Computed values

crystal & case & functional & remark & result \\
\hline
a-InGaZnO$_4$ obtained at a quenching rate of 270 K ps⁻¹ & In atom (neighbours O at 2.08, 2.11, 2.14, 2.15 and 2.17 Å; nearest metal Zn at 2.84 Å; 5.93 Å from the defect) at an O vacancy holding one H (charge 0; as H on metal; the missing O was bonded to 2 In and 1 Ga; nearest metals Ga at 1.7 Å, In at 2.3 Å, In at 3.3 Å, Ga at 3.5 Å and Zn at 3.7 Å) & HSE06 on r2SCAN geometries & a learned potential made the glass; this form is never the stable one in HSE06 & s-channel spin population in the atom's projector augmented-wave sphere 0.002 electrons; p-orbital spin population in the atom's PAW sphere -0.001 electrons; d-orbital spin population in the atom's PAW sphere 0.000 electrons \\
non-crystalline Ga-Zn oxide of metal composition Ga:Zn = 1:2 & O atom (neighbours Zn at 1.93 Å (which has 4 O), Zn at 1.97 Å (4 O), Ga at 1.99 Å (3 O), Zn at 2.28 Å (5 O); 2.59 Å from the defect) at an O vacancy (charge +1; the missing O was bonded to 1 Ga and 2 Zn; nearest metals Ga at 1.7 Å, Zn at 2.0 Å, Zn at 2.3 Å, Ga at 3.2 Å and Ga at 3.5 Å) & LAK on r2SCAN geometries & a learned potential made the glass; this form is never the stable one in HSE06 & s-channel spin population in the atom's projector augmented-wave sphere 0.007 electrons; p-orbital spin population in the atom's PAW sphere 0.064 electrons \\
non-crystalline In-Ga oxide of metal composition In:Ga = 1:2 & In atom (neighbours O at 2.05, 2.09, 2.10, 2.13 and 2.54 Å; nearest metal Ga at 3.08 Å; 5.06 Å from the defect) at an O vacancy (charge +1; the missing O was bonded to 3 Ga; nearest metals Ga at 2.0 Å, Ga at 2.1 Å, Ga at 2.4 Å, Ga at 2.8 Å and Ga at 3.3 Å) & LAK on r2SCAN geometries & a learned potential made the glass; this form is never the stable one in HSE06 & s-channel spin population in the atom's projector augmented-wave sphere 0.007 electrons; p-orbital spin population in the atom's PAW sphere 0.004 electrons; d-orbital spin population in the atom's PAW sphere 0.001 electrons \\
amorphous In-Ga-Zn-O (In:Ga:Zn = 1:2:1) & O atom (neighbours Ga at 1.83 Å (which has 4 O), Ga at 1.87 Å (4 O), Zn at 1.97 Å (4 O); 2.59 Å from the defect) at interstitial H (charge 0; as H on metal; nearest metals Zn at 1.9 Å, Ga at 2.7 Å, Ga at 3.0 Å, Ga at 3.2 Å and Zn at 3.4 Å) & HSE06 on r2SCAN geometries & a learned potential made the glass; the structure isn't a minimum in HSE06; this form is never the stable one in HSE06 & s-channel spin population in the atom's projector augmented-wave sphere 0.004 electrons; p-orbital spin population in the atom's PAW sphere 0.029 electrons \\
amorphous In-Ga-Zn oxide (In:Ga:Zn = 1:1:2) & Ga atom (neighbours O at 1.84, 1.85, 1.85 and 1.89 Å; nearest metal Ga at 3.14 Å; 2.69 Å from the defect) at interstitial H (charge 0; as H on metal; nearest metals Zn at 1.7 Å, Zn at 2.3 Å, In at 2.7 Å, Ga at 2.7 Å and Zn at 3.0 Å) & HSE06 on r2SCAN geometries & a learned potential made the glass; this form is never the stable one in HSE06 & s-channel spin population in the atom's projector augmented-wave sphere -0.001 electrons; p-orbital spin population in the atom's PAW sphere -0.002 electrons; d-orbital spin population in the atom's PAW sphere -0.001 electrons \\
amorphous Ga$_2$O$_3$ (a-Ga$_2$O$_3$) & O atom (neighbours Ga at 1.82 Å (which has 3 O), Ga at 1.87 Å (5 O), Ga at 1.93 Å (5 O); 6.1 Å from the defect) at an O vacancy holding one H (charge 0; as H on metal; the missing O was bonded to 3 Ga; nearest metals Ga at 1.8 Å, Ga at 1.8 Å, Ga at 1.9 Å, Ga at 3.1 Å and Ga at 3.7 Å) & LAK on r2SCAN geometries & a learned potential made the glass; this form is never the stable one in HSE06 & s-channel spin population in the atom's projector augmented-wave sphere 0.007 electrons; p-orbital spin population in the atom's PAW sphere 0.055 electrons \\
amorphous In-Ga-Zn oxide (In:Ga:Zn = 5:1:6) & O atom (neighbours Zn at 1.90 Å (which has 3 O), In at 2.18 Å (5 O), In at 2.20 Å (5 O), In at 2.39 Å (6 O); 2.73 Å from the defect) at interstitial H (charge 0; as H on metal; nearest metals Zn at 1.7 Å, Zn at 1.8 Å, Ga at 2.9 Å, In at 3.0 Å and Zn at 3.1 Å) & HSE06 on r2SCAN geometries & a learned potential made the glass; the structure isn't a minimum in HSE06; this form is never the stable one in HSE06 & s-channel spin population in the atom's projector augmented-wave sphere 0.002 electrons; p-orbital spin population in the atom's PAW sphere 0.100 electrons \\
amorphous In-Ga-Zn-O (In:Ga:Zn = 2:1:1) & O atom (neighbours Zn at 1.85 Å (which has 3 O), In at 2.07 Å (4 O), In at 2.17 Å (6 O); 3.17 Å from the defect) at an O vacancy (charge +1; the missing O was bonded to 1 In, 1 Ga and 1 Zn; nearest metals Ga at 1.6 Å, In at 2.3 Å, Zn at 2.6 Å, Ga at 3.4 Å and Zn at 3.5 Å) & HSE06 on r2SCAN geometries & a learned potential made the glass; this form is never the stable one in HSE06 & s-channel spin population in the atom's projector augmented-wave sphere 0.005 electrons; p-orbital spin population in the atom's PAW sphere 0.066 electrons \\